Calculated properties

formula & space group & functional & result \\
\hline
AgInF4 & P21/c & r²SCAN with spin–orbit coupling & hole-band spin splitting 0.00 meV; VB spin-splitting coefficient α 0.00 eV Å; spin-orbit-induced spin splitting in the conduction band 0.00 meV; spin-splitting coefficient α$_{CB}$ 0.00 eV Å \\
gamma-LiAlSiO$_{4}$ & - & r²SCAN with spin–orbit coupling & hole-band spin splitting 0.00 meV; spin-orbit-induced spin splitting in the conduction band 0.00 meV \\
Li2InRhO4 & P2/m & r²SCAN with spin–orbit coupling & hole-band spin splitting 0.00 meV; VB spin-splitting coefficient α 0.00 eV Å; spin-orbit-induced spin splitting in the conduction band 0.00 meV; spin-splitting coefficient α$_{CB}$ 0.00 eV Å \\
C$_{12}$H$_{20}$N$_{2}$O$_{6}$ & P-1 & r²SCAN with spin–orbit coupling & hole-band spin splitting 0.00 meV; VB spin-splitting coefficient α 0.00 eV Å; spin-orbit-induced spin splitting in the conduction band 0.00 meV; spin-splitting coefficient α$_{CB}$ 0.00 eV Å \\
LiAgTiF$_{6}$ & P-31c & r²SCAN with spin–orbit coupling & hole-band spin splitting 0.00 meV; VB spin-splitting coefficient α 0.00 eV Å; spin-orbit-induced spin splitting in the conduction band 0.00 meV; spin-splitting coefficient α$_{CB}$ 0.00 eV Å \\
Na$_{2}$Bi(CO$_{3}$)(PO$_{4}$) & P2$_{1}$/m & r²SCAN with spin–orbit coupling & hole-band spin splitting 0.00 meV; VB spin-splitting coefficient α 0.00 eV Å; spin-orbit-induced spin splitting in the conduction band 0.00 meV; spin-splitting coefficient α$_{CB}$ 0.00 eV Å \\
Sc$_{3}$NTe$_{3}$ & P2$_{1}$/c & r²SCAN with spin–orbit coupling & hole-band spin splitting 0.00 meV; VB spin-splitting coefficient α 0.00 eV Å; spin-orbit-induced spin splitting in the conduction band 0.00 meV; spin-splitting coefficient α$_{CB}$ 0.00 eV Å \\
KC$_{6}$HO$_{4}$Cl$_{2}$·2H$_{2}$O & P2$_{1}$/c & r²SCAN with spin–orbit coupling & hole-band spin splitting 0.00 meV; VB spin-splitting coefficient α 0.00 eV Å; spin-orbit-induced spin splitting in the conduction band 0.00 meV; spin-splitting coefficient α$_{CB}$ 0.00 eV Å \\
CdInGaTe2Se2 & C2 & r²SCAN with spin–orbit coupling & hole-band spin splitting 0.00 meV; VB spin-splitting coefficient α 0.11 eV Å; spin-orbit-induced spin splitting in the conduction band 0.00 meV; spin-splitting coefficient α$_{CB}$ 0.27 eV Å \\
Ti3Sn7O20 & Cmmm & r²SCAN with spin–orbit coupling & hole-band spin splitting 0.00 meV; VB spin-splitting coefficient α 0.00 eV Å; spin-orbit-induced spin splitting in the conduction band 0.00 meV; spin-splitting coefficient α$_{CB}$ 0.00 eV Å \\
BiAuO$_{2}$ & P2$_{1}$/m & r²SCAN with spin–orbit coupling & hole-band spin splitting 0.00 meV; VB spin-splitting coefficient α 0.00 eV Å; spin-orbit-induced spin splitting in the conduction band 0.00 meV; spin-splitting coefficient α$_{CB}$ 0.00 eV Å \\
KBeAsO4 & I-4 & r²SCAN with spin–orbit coupling & hole-band spin splitting 0.00 meV; spin-orbit-induced spin splitting in the conduction band 0.00 meV \\
Li$_{5}$AlSi$_{2}$O$_{8}$ & C2 & r²SCAN with spin–orbit coupling & hole-band spin splitting 0.00 meV; spin-orbit-induced spin splitting in the conduction band 0.00 meV \\
BaLu$_{2}$O$_{4}$ & Pnma & r²SCAN with spin–orbit coupling & hole-band spin splitting 0.00 meV; VB spin-splitting coefficient α 0.00 eV Å; spin-orbit-induced spin splitting in the conduction band 0.00 meV; spin-splitting coefficient α$_{CB}$ 0.00 eV Å \\
Cs$_{4}$Sn$_{3}$Br$_{10}$ & I4/mmm & r²SCAN with spin–orbit coupling & hole-band spin splitting 0.00 meV; VB spin-splitting coefficient α 0.00 eV Å; spin-orbit-induced spin splitting in the conduction band 0.00 meV; spin-splitting coefficient α$_{CB}$ 0.00 eV Å \\
LuBi$_{2}$O$_{4}$I & P4/mmm & r²SCAN with spin–orbit coupling & hole-band spin splitting 0.00 meV; VB spin-splitting coefficient α 0.00 eV Å; spin-orbit-induced spin splitting in the conduction band 0.00 meV; spin-splitting coefficient α$_{CB}$ 0.00 eV Å \\
Cs3Sr2Br5Cl2 & I4/mmm & r²SCAN with spin–orbit coupling & hole-band spin splitting 0.00 meV; VB spin-splitting coefficient α 0.00 eV Å; spin-orbit-induced spin splitting in the conduction band 0.00 meV; spin-splitting coefficient α$_{CB}$ 0.00 eV Å \\
RaPaO$_{2}$N & P4/mmm & r²SCAN with spin–orbit coupling & hole-band spin splitting 0.00 meV; VB spin-splitting coefficient α 0.00 eV Å; spin-orbit-induced spin splitting in the conduction band 0.00 meV; spin-splitting coefficient α$_{CB}$ 0.00 eV Å \\
Na2CaP2O7 & P-1 & r²SCAN with spin–orbit coupling & hole-band spin splitting 0.00 meV; VB spin-splitting coefficient α 0.00 eV Å; spin-orbit-induced spin splitting in the conduction band 0.00 meV; spin-splitting coefficient α$_{CB}$ 0.00 eV Å \\
Na$_{2}$Ni$_{3}$Se$_{4}$ & Fmmm & r²SCAN with spin–orbit coupling & hole-band spin splitting 0.00 meV; VB spin-splitting coefficient α 0.00 eV Å; spin-orbit-induced spin splitting in the conduction band 0.00 meV; spin-splitting coefficient α$_{CB}$ 0.00 eV Å \\
Rb$_{2}$Y$_{2}$Te$_{3}$S & P3m1 & r²SCAN with spin–orbit coupling & hole-band spin splitting 0.00 meV; spin-orbit-induced spin splitting in the conduction band 0.00 meV \\
LiTl(NO$_{3}$)$_{2}$ & C2/c & r²SCAN with spin–orbit coupling & hole-band spin splitting 0.00 meV; VB spin-splitting coefficient α 0.00 eV Å; spin-orbit-induced spin splitting in the conduction band 0.00 meV; spin-splitting coefficient α$_{CB}$ 0.00 eV Å \\
Ag(XeF$_{2}$)$_{2}$(PF$_{6}$) & I4/mcm & r²SCAN with spin–orbit coupling & hole-band spin splitting 0.00 meV; VB spin-splitting coefficient α 0.00 eV Å; spin-orbit-induced spin splitting in the conduction band 0.00 meV; spin-splitting coefficient α$_{CB}$ 0.00 eV Å \\
Ba$_{2}$BeZrS$_{5}$ & Cmc2$_{1}$ & r²SCAN with spin–orbit coupling & hole-band spin splitting 0.00 meV; VB spin-splitting coefficient α 0.13 eV Å; spin-orbit-induced spin splitting in the conduction band 0.00 meV \\